Relaxed structures from a DFT study of SiH2I2 adsorbed on Si0.5Ge0.5(100)-(2×1), with one Cl on each dimer atom

They can include metastable forms and reference structures, such as a clean host or a free molecule. Learned potentials proposed many of the starting structures, and made any amorphous part.

A slab (Cl8Ge28H18I2Si29), relaxed in r2SCAN+rVV10 with the first 32 atoms held:
85
Lattice="11.0667 0 0 0 11.0667 0 0 0 32" pbc="T T F"
H 3.596 0.844 5.008
H 9.13 0.837 5.006
H 4.705 1.918 5.013
H 10.255 1.961 5.027
H 0.814 3.579 5.035
H 6.37 3.603 5.013
H 1.926 4.693 5.019
H 7.489 4.716 5.039
H 9.122 6.337 5.039
H 3.593 6.367 5
H 4.722 7.495 5.027
H 10.248 7.492 5.04
H 0.82 9.111 5.042
H 6.348 9.117 5.04
H 1.931 10.231 5.012
H 7.464 10.232 5.009
Ge 2.767 0 5.954
Ge 8.3 0 5.954
Si 0 2.767 5.954
Ge 5.533 2.767 5.954
Ge 2.767 5.533 5.954
Si 8.3 5.533 5.954
Si 0 8.3 5.954
Si 5.533 8.3 5.954
Si 1.383 1.383 7.337
Ge 6.917 1.383 7.337
Si 4.15 4.15 7.337
Ge 9.683 4.15 7.337
Si 1.383 6.917 7.337
Si 6.917 6.917 7.337
Ge 4.15 9.683 7.337
Ge 9.683 9.683 7.337
Si 2.725 2.805 8.667
Si 0.047 5.514 8.697
Ge 5.536 5.533 8.717
Ge 2.752 8.28 8.736
Si 8.259 8.301 8.682
Si 5.547 11.048 8.709
Ge 0.002 0.043 8.758
Ge 8.331 2.742 8.779
Ge 4.115 1.383 9.984
Ge 9.66 6.897 9.987
Si 1.366 4.127 10.12
Si 6.936 4.161 10.058
Si 1.4 9.701 10.061
Si 9.714 1.4 10.216
Ge 4.162 6.923 10.21
Ge 6.905 9.665 10.156
Ge 5.537 2.773 11.367
Si 8.278 5.537 11.369
Ge 11.053 8.32 11.369
Si 2.772 11.057 11.372
Si 0.034 2.767 11.563
Ge 2.727 5.492 11.592
Si 5.537 8.307 11.629
Ge 8.337 11.06 11.615
Si 1.437 1.298 12.817
Si 6.969 6.842 12.84
Si 4.105 9.771 12.846
Ge 6.832 1.415 12.927
Ge 4.219 4.098 12.931
Ge 9.65 4.229 12.858
Ge 1.295 6.966 12.925
Si 9.774 9.628 12.898
Si 5.014 0.448 14.131
Ge 3.268 2.183 14.111
Ge 7.76 3.324 14.133
Si 6.037 5.093 14.123
Ge 8.806 7.778 14.085
Ge 2.252 8.884 14.095
Si 0.481 10.616 14.076
Si 10.548 6.03 14.15
Cl 11.04 0.114 15.978
Cl 5.549 5.619 16.039
Cl 2.719 2.688 16.14
Cl 11.028 5.468 16.061
Cl 8.15 8.346 16.074
Cl 2.79 8.396 16.132
Cl 5.494 11.016 16.054
Cl 8.269 2.841 16.177
H 11.031 8.403 17.19
Si 10.628 8.123 18.578
H 9.658 7.017 18.678
I 9.588 10.138 19.482
I 1.569 7.484 19.806

A slab (Cl8Ge28H18I2Si29), relaxed in r2SCAN+rVV10 with the first 32 atoms held:
85
Lattice="11.0667 0 0 0 11.0667 0 0 0 32" pbc="T T F"
H 3.596 0.844 5.008
H 9.13 0.837 5.006
H 4.705 1.918 5.013
H 10.255 1.961 5.027
H 0.814 3.579 5.035
H 6.37 3.603 5.013
H 1.926 4.693 5.019
H 7.489 4.716 5.039
H 9.122 6.337 5.039
H 3.593 6.367 5
H 4.722 7.495 5.027
H 10.248 7.492 5.04
H 0.82 9.111 5.042
H 6.348 9.117 5.04
H 1.931 10.231 5.012
H 7.464 10.232 5.009
Ge 2.767 0 5.954
Ge 8.3 0 5.954
Si 0 2.767 5.954
Ge 5.533 2.767 5.954
Ge 2.767 5.533 5.954
Si 8.3 5.533 5.954
Si 0 8.3 5.954
Si 5.533 8.3 5.954
Si 1.383 1.383 7.337
Ge 6.917 1.383 7.337
Si 4.15 4.15 7.337
Ge 9.683 4.15 7.337
Si 1.383 6.917 7.337
Si 6.917 6.917 7.337
Ge 4.15 9.683 7.337
Ge 9.683 9.683 7.337
Si 2.725 2.804 8.668
Si 0.047 5.514 8.697
Ge 5.537 5.533 8.717
Ge 2.753 8.28 8.734
Si 8.258 8.302 8.682
Si 5.546 11.048 8.709
Ge 0.001 0.044 8.756
Ge 8.331 2.743 8.779
Ge 4.115 1.383 9.988
Ge 9.66 6.898 9.987
Si 1.365 4.127 10.12
Si 6.937 4.163 10.061
Si 1.4 9.701 10.057
Si 9.714 1.401 10.214
Ge 4.164 6.924 10.207
Ge 6.905 9.667 10.156
Ge 5.538 2.775 11.369
Si 8.28 5.54 11.373
Ge 11.054 8.323 11.365
Si 2.769 11.053 11.373
Si 0.033 2.767 11.563
Ge 2.729 5.494 11.587
Si 5.537 8.309 11.628
Ge 8.337 11.063 11.614
Si 1.434 1.296 12.816
Si 6.972 6.85 12.843
Si 4.105 9.77 12.848
Ge 6.836 1.419 12.931
Ge 4.219 4.104 12.93
Ge 9.654 4.23 12.861
Ge 1.297 6.967 12.917
Si 9.774 9.632 12.895
Si 5.014 0.451 14.127
Ge 3.268 2.183 14.099
Ge 7.76 3.332 14.137
Si 6.038 5.102 14.118
Si 10.55 6.038 14.143
Ge 8.815 7.782 14.087
Ge 2.248 8.883 14.093
Si 0.481 10.613 14.08
Cl 11.048 0.077 15.994
Cl 5.555 5.639 16.033
Cl 2.676 2.657 16.124
Cl 11.005 5.528 16.071
Cl 8.26 8.314 16.109
Cl 2.753 8.396 16.143
Cl 5.484 11.018 16.054
Cl 8.268 2.868 16.187
H 2.777 5.5 17.671
Si 2.764 4.988 19.055
I 0.766 3.614 19.341
I 4.808 3.716 19.433
H 2.708 6.084 20.043

A slab (Cl8Ge28H18I2Si29), relaxed in r2SCAN+rVV10 with the first 32 atoms held:
85
Lattice="11.0667 0 0 0 11.0667 0 0 0 32" pbc="T T F"
H 3.596 0.844 5.008
H 9.13 0.837 5.006
H 4.705 1.918 5.013
H 10.255 1.961 5.027
H 0.814 3.579 5.035
H 6.37 3.603 5.013
H 1.926 4.693 5.019
H 7.489 4.716 5.039
H 9.122 6.337 5.039
H 3.593 6.367 5
H 4.722 7.495 5.027
H 10.248 7.492 5.04
H 0.82 9.111 5.042
H 6.348 9.117 5.04
H 1.931 10.231 5.012
H 7.464 10.232 5.009
Ge 2.767 0 5.954
Ge 8.3 0 5.954
Si 0 2.767 5.954
Ge 5.533 2.767 5.954
Ge 2.767 5.533 5.954
Si 8.3 5.533 5.954
Si 0 8.3 5.954
Si 5.533 8.3 5.954
Si 1.383 1.383 7.337
Ge 6.917 1.383 7.337
Si 4.15 4.15 7.337
Ge 9.683 4.15 7.337
Si 1.383 6.917 7.337
Si 6.917 6.917 7.337
Ge 4.15 9.683 7.337
Ge 9.683 9.683 7.337
Si 2.725 2.805 8.666
Si 0.047 5.514 8.697
Ge 5.537 5.532 8.717
Ge 2.752 8.281 8.736
Si 8.259 8.301 8.681
Si 5.546 11.047 8.709
Ge 0.001 0.043 8.757
Ge 8.331 2.743 8.78
Ge 4.114 1.385 9.984
Ge 9.66 6.898 9.987
Si 1.366 4.125 10.119
Si 6.938 4.164 10.062
Si 1.399 9.703 10.06
Si 9.715 1.399 10.216
Ge 4.164 6.922 10.208
Ge 6.906 9.665 10.155
Ge 5.538 2.773 11.367
Si 8.281 5.542 11.374
Ge 11.053 8.322 11.366
Si 2.769 11.061 11.372
Si 0.035 2.765 11.565
Ge 2.73 5.49 11.587
Si 5.54 8.306 11.627
Ge 8.338 11.059 11.615
Si 1.434 1.297 12.826
Si 6.971 6.846 12.848
Si 4.105 9.771 12.837
Ge 6.833 1.413 12.927
Ge 4.219 4.097 12.931
Ge 9.653 4.227 12.859
Ge 1.296 6.961 12.914
Si 9.772 9.626 12.9
Si 5.014 0.442 14.129
Ge 3.271 2.182 14.112
Ge 7.761 3.324 14.13
Si 6.039 5.093 14.12
Si 10.552 6.032 14.144
Ge 8.815 7.775 14.095
Ge 2.251 8.88 14.077
Si 0.483 10.605 14.079
Cl 0.003 0.052 16.003
Cl 5.565 5.633 16.037
Cl 5.497 10.987 16.047
Cl 2.723 2.697 16.143
Cl 11.019 5.535 16.071
Cl 8.266 8.296 16.122
Cl 2.799 8.425 16.119
Cl 8.278 2.847 16.174
H 2.769 5.619 17.78
Si 2.803 6.215 19.131
I 4.801 7.608 19.3
I 0.762 7.503 19.461
H 2.876 5.183 20.183

A slab (Cl8Ge28H18I2Si29), relaxed in r2SCAN+rVV10 with the first 32 atoms held:
85
Lattice="11.0667 0 0 0 11.0667 0 0 0 32" pbc="T T F"
H 3.596 0.844 5.008
H 9.13 0.837 5.006
H 4.705 1.918 5.013
H 10.255 1.961 5.027
H 0.814 3.579 5.035
H 6.37 3.603 5.013
H 1.926 4.693 5.019
H 7.489 4.716 5.039
H 9.122 6.337 5.039
H 3.593 6.367 5
H 4.722 7.495 5.027
H 10.248 7.492 5.04
H 0.82 9.111 5.042
H 6.348 9.117 5.04
H 1.931 10.231 5.012
H 7.464 10.232 5.009
Ge 2.767 0 5.954
Ge 8.3 0 5.954
Si 0 2.767 5.954
Ge 5.533 2.767 5.954
Ge 2.767 5.533 5.954
Si 8.3 5.533 5.954
Si 0 8.3 5.954
Si 5.533 8.3 5.954
Si 1.383 1.383 7.337
Ge 6.917 1.383 7.337
Si 4.15 4.15 7.337
Ge 9.683 4.15 7.337
Si 1.383 6.917 7.337
Si 6.917 6.917 7.337
Ge 4.15 9.683 7.337
Ge 9.683 9.683 7.337
Si 2.727 2.804 8.668
Si 0.049 5.512 8.697
Ge 5.536 5.532 8.718
Ge 2.753 8.279 8.735
Si 8.258 8.303 8.679
Si 5.544 11.049 8.711
Ge 0 0.044 8.756
Ge 8.332 2.744 8.78
Ge 4.112 1.384 9.992
Ge 9.66 6.899 9.979
Si 1.371 4.125 10.123
Si 6.938 4.164 10.063
Si 1.398 9.701 10.056
Si 9.717 1.404 10.217
Ge 4.16 6.918 10.21
Ge 6.902 9.663 10.154
Ge 5.539 2.775 11.373
Si 8.28 5.549 11.368
Ge 11.055 8.316 11.359
Si 2.76 11.058 11.375
Si 0.042 2.767 11.569
Ge 2.731 5.486 11.601
Si 5.533 8.304 11.627
Ge 8.336 11.062 11.606
Si 1.437 1.297 12.839
Ge 9.661 4.241 12.846
Si 6.964 6.845 12.846
Si 4.095 9.767 12.836
Ge 6.836 1.413 12.928
Ge 4.224 4.091 12.95
Ge 1.291 6.962 12.921
Si 9.771 9.628 12.877
Si 5.012 0.436 14.12
Ge 3.268 2.181 14.14
Ge 7.786 3.324 14.113
Si 6.054 5.087 14.135
Si 10.531 6.055 14.147
Ge 8.8 7.795 14.078
Ge 2.245 8.878 14.091
Si 0.47 10.599 14.079
Cl 5.521 10.898 16.012
Cl 10.987 11.06 15.997
Cl 8.429 2.834 16.117
Cl 5.618 5.613 16.066
Cl 10.948 5.62 16.099
Cl 8.252 8.341 16.097
Cl 2.757 8.386 16.134
I 2.59 2.785 16.499
H 5.85 2.531 17.404
Si 5.796 2.089 18.804
H 4.6 1.285 19.11
I 7.758 0.709 19.258
Cl 5.778 3.761 19.98

A slab (Cl8Ge28H18I2Si29), relaxed in r2SCAN+rVV10 with the first 32 atoms held:
85
Lattice="11.0667 0 0 0 11.0667 0 0 0 32" pbc="T T F"
H 3.596 0.844 5.008
H 9.13 0.837 5.006
H 4.705 1.918 5.013
H 10.255 1.961 5.027
H 0.814 3.579 5.035
H 6.37 3.603 5.013
H 1.926 4.693 5.019
H 7.489 4.716 5.039
H 9.122 6.337 5.039
H 3.593 6.367 5
H 4.722 7.495 5.027
H 10.248 7.492 5.04
H 0.82 9.111 5.042
H 6.348 9.117 5.04
H 1.931 10.231 5.012
H 7.464 10.232 5.009
Ge 2.767 0 5.954
Ge 8.3 0 5.954
Si 0 2.767 5.954
Ge 5.533 2.767 5.954
Ge 2.767 5.533 5.954
Si 8.3 5.533 5.954
Si 0 8.3 5.954
Si 5.533 8.3 5.954
Si 1.383 1.383 7.337
Ge 6.917 1.383 7.337
Si 4.15 4.15 7.337
Ge 9.683 4.15 7.337
Si 1.383 6.917 7.337
Si 6.917 6.917 7.337
Ge 4.15 9.683 7.337
Ge 9.683 9.683 7.337
Si 2.725 2.804 8.669
Si 0.048 5.512 8.696
Ge 5.536 5.533 8.718
Ge 2.752 8.28 8.734
Si 8.258 8.302 8.681
Si 5.544 11.049 8.71
Ge 0.001 0.044 8.758
Ge 8.332 2.744 8.778
Ge 4.113 1.383 9.991
Ge 9.661 6.897 9.983
Si 1.366 4.125 10.122
Si 6.939 4.164 10.059
Si 1.401 9.701 10.059
Si 9.715 1.403 10.216
Ge 4.159 6.921 10.21
Ge 6.901 9.665 10.155
Ge 5.54 2.776 11.367
Si 8.282 5.543 11.37
Ge 11.056 8.317 11.362
Si 2.765 11.056 11.379
Si 0.035 2.767 11.569
Ge 2.727 5.489 11.595
Si 5.531 8.308 11.627
Ge 8.334 11.064 11.607
Si 1.432 1.295 12.83
Si 6.962 6.844 12.837
Ge 6.83 1.414 12.927
Ge 4.217 4.09 12.934
Ge 9.656 4.235 12.861
Ge 1.291 6.962 12.924
Si 9.769 9.629 12.879
Si 4.1 9.769 12.852
Si 5.007 0.452 14.13
Ge 3.258 2.185 14.124
Ge 7.766 3.325 14.123
Si 6.039 5.093 14.122
Ge 8.796 7.792 14.073
Ge 2.245 8.878 14.096
Si 0.471 10.6 14.075
Si 10.53 6.054 14.15
Cl 11 0.014 15.993
Cl 5.58 5.645 16.041
Cl 10.941 5.618 16.105
Cl 8.232 8.337 16.089
Cl 2.757 8.393 16.142
Cl 5.497 11.014 16.053
Cl 8.34 2.84 16.156
I 2.622 2.814 16.48
H 5.782 2.919 17.726
Si 5.546 2.917 19.177
Cl 4.63 1.162 19.691
I 4.124 4.824 19.723
H 6.792 3.037 19.957
